Computed values

According to CCSD(T)//PBE0-D3(BJ), the gas-phase reaction Cu(nacnac)(thf) → Cu(nacnac) + THF (nacnac: N,N'-dimethyl-2,4-pentanediiminato, thf: tetrahydrofuran) has a bond dissociation enthalpy at 298 K of 51.2 kJ/mol.

At the ωB97M-V//PBE0-D3(BJ) level, the gas-phase reaction Ti(NMe2)3(OMe) → Ti(NMe2)2(OMe) + NMe2 (remark: not checked against measurements; unsure, as CCSD(T) disagrees) shows a bond dissociation enthalpy at 298 K of 305.6 kJ/mol, a Gibbs energy of reaction at 298 K and 1 bar of 248 kJ/mol, a Gibbs energy of reaction at 500 K and 1 bar of 208 kJ/mol and a Gibbs energy of reaction at 700 K and 1 bar of 168 kJ/mol.

At the ωB97M(2)//PBE0-D3(BJ) level, the gas-phase reaction GeCl2(SMe2) → GeCl2 + Me2S (remark: not checked against measurements) shows a bond dissociation enthalpy at 298 K of 76.1 kJ/mol.

According to r²SCAN-D4//PBE0-D3(BJ), the gas-phase reaction Ti(OMe)3(OtBu) → Ti(OMe)2(OtBu) + OMe (remark: not checked against measurements) has a bond dissociation enthalpy at 298 K of 394.3 kJ/mol.

At the ωB97M(2)//PBE0-D3(BJ) level, the gas-phase reaction GaF3(AsH3) → GaF3 + AsH3 (remark: this method missed its lab check) shows a bond dissociation enthalpy at 298 K of 70.3 kJ/mol.

According to PBE0-D3(BJ), the gas-phase reaction Si(CF3)(NMe2)3 → Si(NMe2)3 + CF3 has a bond dissociation enthalpy at 298 K of 362.8 kJ/mol and a reaction entropy at 298 K and 1 bar of 190 J/(mol K).

According to CCSD(T)//PBE0-D3(BJ), the gas-phase reaction InMe2(NSi2H6) → InMe2 + NSi2H6 (NSi2H6: disilylamido) (remark: not checked against measurements) has a bond dissociation enthalpy at 298 K of 371.0 kJ/mol.

At the ωB97M(2)//PBE0-D3(BJ) level, the gas-phase reaction InF3(NH3) → InF3 + NH3 (remark: this method missed its lab check) shows a bond dissociation enthalpy at 298 K of 139.4 kJ/mol.

According to r²SCAN-D4//PBE0-D3(BJ), the gas-phase reaction GaF3 → GaF2 + F (remark: not checked against measurements) has a bond dissociation enthalpy at 298 K of 491.0 kJ/mol.

According to ωB97M(2)//PBE0-D3(BJ), the gas-phase reaction WCl5(thf) → WCl5 + THF (thf: tetrahydrofuran) (remark: this method missed its lab check; spin-orbit coupling is treated only roughly) has a bond dissociation enthalpy at 298 K of 104.4 kJ/mol.

According to PBE0-D3(BJ), the gas-phase reaction InH2(NEtMe) → InH(NEtMe) + H (remark: not checked against measurements) has a bond dissociation enthalpy at 298 K of 287.6 kJ/mol and a reaction entropy at 298 K and 1 bar of 119 J/(mol K).

According to PBE0-D3(BJ), the gas-phase reaction RuBr → Ru + Br (remark: not checked against measurements; spin-orbit coupling is treated only roughly) has a bond dissociation enthalpy at 298 K of 300.6 kJ/mol and a reaction entropy at 298 K and 1 bar of 99 J/(mol K).

At the r²SCAN-D4//PBE0-D3(BJ) level, the gas-phase reaction SiEt(NMe2)3 → SiEt(NMe2)2 + NMe2 (remark: not checked against measurements) shows a bond dissociation enthalpy at 298 K of 366.7 kJ/mol.

According to PBE0-D3(BJ), the gas-phase reaction InEtCl2 → InCl2 + Et (remark: not checked against measurements) has a bond dissociation enthalpy at 298 K of 232.0 kJ/mol and a reaction entropy at 298 K and 1 bar of 177 J/(mol K).

According to ωB97M-V//PBE0-D3(BJ), the gas-phase reaction SnMe2(OH)2 → SnMe2(OH) + OH (remark: not checked against measurements) has a bond dissociation enthalpy at 298 K of 396.4 kJ/mol, a Gibbs energy of reaction at 298 K and 1 bar of 350 kJ/mol, a Gibbs energy of reaction at 500 K and 1 bar of 317 kJ/mol and a Gibbs energy of reaction at 700 K and 1 bar of 285 kJ/mol.

At the ωB97M-V//PBE0-D3(BJ) level, the gas-phase reaction SnMe(OH)3 → Sn(OH)3 + Me shows a bond dissociation enthalpy at 298 K of 289.5 kJ/mol, a Gibbs energy of reaction at 298 K and 1 bar of 241 kJ/mol, a Gibbs energy of reaction at 500 K and 1 bar of 208 kJ/mol and a Gibbs energy of reaction at 700 K and 1 bar of 175 kJ/mol.

At the r²SCAN-D4//PBE0-D3(BJ) level, the gas-phase reaction Li(OEt) → Li + OEt (remark: not checked against measurements) shows a bond dissociation enthalpy at 298 K of 347.8 kJ/mol.

According to ωB97M(2)//PBE0-D3(BJ), the gas-phase reaction Zn(allyl)Me → ZnMe + allyl (remark: not checked against measurements) has a bond dissociation enthalpy at 298 K of 247.4 kJ/mol.

At the ωB97M-V//PBE0-D3(BJ) level, the gas-phase reaction Hf(iBu)(NMe2)3 → Hf(NMe2)3 + iBu (remark: not checked against measurements) shows a bond dissociation enthalpy at 298 K of 326.2 kJ/mol, a Gibbs energy of reaction at 298 K and 1 bar of 268 kJ/mol, a Gibbs energy of reaction at 500 K and 1 bar of 225 kJ/mol and a Gibbs energy of reaction at 700 K and 1 bar of 183 kJ/mol.

At the CCSD(T)//PBE0-D3(BJ) level, the gas-phase reaction Si(NHtBu)(NMe2)3 → Si(NMe2)3 + NHtBu (remark: not checked against measurements) shows a bond dissociation enthalpy at 298 K of 439.3 kJ/mol.

According to r²SCAN-D4//PBE0-D3(BJ), the gas-phase reaction BMe2(iPr) → BMe2 + iPr (remark: not checked against measurements) has a bond dissociation enthalpy at 298 K of 361.1 kJ/mol.

At the ωB97M(2)//PBE0-D3(BJ) level, the gas-phase reaction MnCp(vtms)(CO)2 → MnCp(vtms)(CO) + CO (vtms: vinyltrimethylsilane) (remark: this method missed its lab check; the functionals disagree widely; far from the other functionals) shows a bond dissociation enthalpy at 298 K of 259.5 kJ/mol.

According to PBE0-D3(BJ), the gas-phase reaction ReCp(CO)2(thf) → ReCp(CO)(thf) + CO (thf: tetrahydrofuran) (remark: not checked against measurements) has a bond dissociation enthalpy at 298 K of 272.2 kJ/mol and a reaction entropy at 298 K and 1 bar of 157 J/(mol K).

According to ωB97M(2)//PBE0-D3(BJ), the gas-phase reaction AuCl(PH3) → AuCl + PH3 (remark: this method missed its lab check) has a bond dissociation enthalpy at 298 K of 234.9 kJ/mol.